Crystal & Case & Theory & Remark & ¹¹⁵In isotropic hyperfine coupling constant [MHz] & ¹¹⁵In HFCC (smallest-magnitude principal component) [MHz] & ¹¹⁵In hyperfine interaction along the principal axis of second-strongest coupling [MHz] & Principal hyperfine parameter A$_{ii}$ of ¹¹⁵In (largest in magnitude) [MHz] \\
\hline
a-In$_{2}$O$_{3}$ & In atom (neighbours O at 2.05, 2.13, 2.13, 2.28 and 2.28 Å; nearest metal In at 3.21 Å; 5.41 Å from the defect) at an O vacancy (charge +1; the missing O was bonded to 3 In; nearest metals In at 1.9 Å, In at 2.0 Å, In at 2.9 Å, In at 3.6 Å and In at 3.7 Å) & HSE06 on r²SCAN geometries & not checked against measurements; a learned potential made the glass; it may ionize in a larger cell; this method's Ga and In couplings were 30 to 70% too small in two measured radicals; the isotropic part lacks core polarization; this form is never the stable one in HSE06 & 73.5 & 72.3 & 72.4 & 75.8 \\